Calculated properties

Compound; Space group; System; Method; Result
SnPtS₂TeSe; C2/m; uniaxially strained by -1.2% along [010]; r2SCAN+D3(BJ); "ΔE vs. the undeformed cell 1.128 meV per atom; axial stress under uniaxial loading (tensile positive) -1.247 GPa"
Zr₃CuAl₃Si₂; P6̄2m; -; GGA-PBEsol; B0 136 GPa